Simulation summary

At the GGA-PBEsol level, YNbO4 (C2/m) shows a conduction-band effective mass of 1.21 m0.

According to r²SCAN+D4, orthorhombic H$_{5}$NCl$_{2}$ (No. 44) has a conduction-band effective mass of 0.47 m0.

At the r²SCAN level, hexagonal KBC (No. 187) shows a conduction-band effective mass of 0.21 m0.

At the SCAN+rVV10 level, tetragonal LiRbK$_{2}$OI$_{2}$ (No. 107) shows a conduction-band effective mass of 0.37 m0.

At the BLYP level, trigonal RbKNaRhH$_{6}$ (No. 156) shows a conduction-band effective mass of 0.92 m0.

At the GGA-PBEsol level, Zr2Pt2GeSi (R3m) shows a conduction-band effective mass of 1.13 m0.

At the rVV10 level, monoclinic ordered SiS$_{0.5}$Te$_{1.5}$ (No. 8) (remark: doubtful: the gap is so narrow that the bands may be inverted) shows a conduction-band effective mass of 0.46 m0.

At the r²SCAN level, rhombohedral ordered Ga$_{0.6}$Al$_{0.4}$P$_{0.8}$As$_{0.2}$ (No. 160) shows a conduction-band effective mass of 0.36 m0.

At the r²SCAN level, tetragonal CaZn$_{2}$SSe$_{2}$ (No. 119) shows a conduction-band effective mass of 0.21 m0.

According to MGGAC, rhombohedral CsIrS2 (#166) has a conduction-band effective mass of 0.45 m0.

At the LMBJ level, tetragonal ordered Sr$_{0.25}$Ba$_{0.75}$S (No. 123) (remark: doubtful) shows a conduction-band effective mass of 0.54 m0.

At the r²SCAN level, FeAlGa (Fdd2) shows a conduction-band effective mass of 3.55 m0.

At the r²SCAN level, orthorhombic sodium zirconate (No. 65) shows a conduction-band effective mass of 0.76 m0.

According to MS-B86bl, tetragonal sodium scandium tungsten oxide NaScW$_{2}$O$_{8}$ (No. 82) has a conduction-band effective mass of 2.08 m0.

At the GGA-PBEsol level, cubic cesium rubidium iridium oxide Cs$_{2}$RbIrO$_{6}$ (No. 225) shows a conduction-band effective mass of 1.09 m0.

According to r²SCAN, Zn3CdAl4As4O4 (P1) has a conduction-band effective mass of 0.16 m0.